Crystal & Symmetry & System & Functional & Remark & Result \\
\hline
In2GaAlAs2N2 & Pm & - & rSCAN & - & density of electronic states g(E) within roughly 0.4 eV on either side of the Fermi level 0.070 states/eV per atom \\
tetragonal intermetallic TiVMnFe & P4mm & - & PET-OMat-S (machine-learned potential) & - & Voigt–Reuss–Hill shear modulus 95.26 GPa; VRH Young's modulus 246.4 GPa; single-crystal elastic constant C11 392.5 GPa; single-crystal elastic constant C12 107.2 GPa; single-crystal elastic constant C13 101.5 GPa; single-crystal elastic constant C33 384.8 GPa \\
hexagonal intermetallic ThAg2 & P6/mmm & - & r2SCAN+D3(BJ) & - & formation enthalpy -0.15 eV/atom \\
orthorhombic barium germanide (BaGe5) & Imma & As substituting for Ge (AsGe) (site 1 of 3), x_As = 5% & rev-vdW-DF2 & - & density of electronic states g(E) within roughly 0.4 eV on either side of the Fermi level 0.311 states/eV per atom \\
rhombohedral ordered Ga0.6Al0.4P0.2As0.8 & R3m & - & DFT (PBE) & - & cell volume per atom 23.1 Å^3/atom \\
TaNbSSe3 & P3m1 & Bi substituting for Se (site 2 of 6), 1 in 18 & vdW-DF-C09 & doubtful: it includes the strain energy of another functional's geometry & substitution energy 1.72 eV \\
tetragonal N4 P1 Sc5 & I4/m & - & DFT-LDA & - & calculated energy gap 0.00 eV \\
monoclinic ordered CdS0.2Te0.8 & Cm & Sb substituting for Cd (SbCd) (site 4 of 5), substituted fraction x = 1/15 & DFT (PBEsol) & doubtful: the moment doesn't fit the electron count, so bands are partly filled on this k-mesh & M_tot per cell 0.778 μ_B; maximum atom-resolved spin moment 0.162 μ_B \\